Computed values

rhombohedral Ca3Au4 in No. 148 / DFT (r2SCAN) (remark: metallic, and in good metals electrons carry most of the heat) / ratio of bulk to shear moduli (K/G) 3.29 / speed of sound (longitudinal) 2.97 km s⁻¹ / transverse acoustic velocity 1.38 km s⁻¹ / average sound velocity 1.56 km s⁻¹ / characteristic Debye temperature Θ 163 K / κL,min 0.39 W/(m K)